First-principles data

## orthorhombic TiTaB2 [Amm2]
r2SCAN results
electron-phonon coupling constant λ: 0.307
electrons' mean free path at 300 K: 9.710 nm

## TiRh [Cmmm]
r2SCAN results
electron-phonon coupling constant λ: 0.772
electrons' mean free path at 300 K: 3.317 nm

## hexagonal RuNi2Cu [P-6m2], uniaxial strain ε = -1.5% along [1-100]
PBEsol results
electron-phonon coupling constant λ: 0.271
electrons' mean free path at 300 K: 8.054 nm

## cubic MgPtPdSn [F-43m], constrained to the MgPtPdAl lattice
r2SCAN results
electron-phonon coupling constant λ: 0.445
electrons' mean free path at 300 K: 14.67 nm

## orthorhombic Pd5Al3 [Cmmm]
r2SCAN results
electron-phonon coupling constant λ: 0.334
electrons' mean free path at 300 K: 10.63 nm

## hexagonal BaSr [P6_3/mmc]
r2SCAN results
remark: doubtful: two programs disagree under PBEsol
electron-phonon coupling constant λ: 0.199

## LiPtAl2 [Fm-3m]
r2SCAN results
electron-phonon coupling constant λ: 0.310
electrons' mean free path at 300 K: 18.63 nm

## cubic Ta2WMo [Fm-3m]
PBEsol results
electron-phonon coupling constant λ: 0.259
electrons' mean free path at 300 K: 15.86 nm

## cubic Sc2IrAg [Fm-3m], constrained to the Sc2IrCu lattice
PBEsol results
electron-phonon coupling constant λ: 0.253
electrons' mean free path at 300 K: 11.61 nm

## orthorhombic ZrW3B4 [Pmm2]
r2SCAN results
electron-phonon coupling constant λ: 0.546
electrons' mean free path at 300 K: 5.997 nm

## orthorhombic WP2, shear strain of +2.25% between the [010] and [100] directions
r2SCAN results
electron-phonon coupling constant λ: 0.191
electrons' mean free path at 300 K: 16.39 nm

## orthorhombic TiPtNi2 [Cmcm]
r2SCAN results
electron-phonon coupling constant λ: 0.173
electrons' mean free path at 300 K: 44.84 nm

## orthorhombic TaWMo2P4 [Fmm2]
r2SCAN results
electron-phonon coupling constant λ: 0.284
electrons' mean free path at 300 K: 8.067 nm

## orthorhombic Sr2AuZn [Amm2]
r2SCAN results
electron-phonon coupling constant λ: 0.333
electrons' mean free path at 300 K: 8.615 nm

## cubic Sr2Ir [Fm-3m]
r2SCAN results
electron-phonon coupling constant λ: 0.437
electrons' mean free path at 300 K: 4.518 nm

## orthorhombic NbRu3Al2 [Cmmm]
r2SCAN results
electron-phonon coupling constant λ: 0.166
electrons' mean free path at 300 K: 19.86 nm

## orthorhombic ZrNbB4 [Pmma], (2,2) superlattice
PBEsol results
electron-phonon coupling constant λ: 0.474
electrons' mean free path at 300 K: 9.165 nm

## orthorhombic V2GeSi3 [Amm2], constrained to the W2GeSi3 lattice
r2SCAN results
electron-phonon coupling constant λ: 0.297
electrons' mean free path at 300 K: 8.543 nm

## orthorhombic NbAl [Cmmm]
PBEsol results
electron-phonon coupling constant λ: 0.309
electrons' mean free path at 300 K: 11.55 nm

## LiPdAl2 [Fm-3m]
r2SCAN results
electron-phonon coupling constant λ: 0.283
electrons' mean free path at 300 K: 19.86 nm

## Nb3Ru [Immm]
PBEsol results
electron-phonon coupling constant λ: 0.327
electrons' mean free path at 300 K: 10.66 nm

## orthorhombic ZrV2Mo3 [Cmmm]
r2SCAN results
electron-phonon coupling constant λ: 0.653
electrons' mean free path at 300 K: 4.757 nm

## Mo6CuAl [Pm-3]
r2SCAN results
electron-phonon coupling constant λ: 0.727
electrons' mean free path at 300 K: 2.946 nm

## orthorhombic Y2Ir2Cu [Immm], constrained to the Y2Ir2Ag lattice
r2SCAN results
electron-phonon coupling constant λ: 0.499
electrons' mean free path at 300 K: 5.855 nm

## cubic ScRu2Ga [Fm-3m]
PBEsol results
electron-phonon coupling constant λ: 0.829
electrons' mean free path at 300 K: 2.325 nm

## cubic V [Fd-3m]
r2SCAN results
remark: doubtful
electron-phonon coupling constant λ: 1.146
electrons' mean free path at 300 K: 1.081 nm
measured: V (bcc, Im-3m): electron–phonon coupling constant = 0.6

## NbTiMo2 [Imm2], on the lattice of NbWMo2
r2SCAN results
electron-phonon coupling constant λ: 0.528
electrons' mean free path at 300 K: 6.327 nm

## orthorhombic Cu3Al [Pmm2]
PBEsol results
electron-phonon coupling constant λ: 0.224
electrons' mean free path at 300 K: 19.86 nm

## cubic Ag3Al [Pm-3m]
PBEsol results
electron-phonon coupling constant λ: 0.347
electrons' mean free path at 300 K: 15.54 nm

## PtPd6Cu [Fm-3m]
r2SCAN results
electron-phonon coupling constant λ: 0.311
electrons' mean free path at 300 K: 7.681 nm

## orthorhombic Hf2TiCN2 [Imm2]
r2SCAN results
electron-phonon coupling constant λ: 0.533
electrons' mean free path at 300 K: 6.053 nm

## B19 MoIr
r2SCAN results
electron-phonon coupling constant λ: 0.540
electrons' mean free path at 300 K: 7.092 nm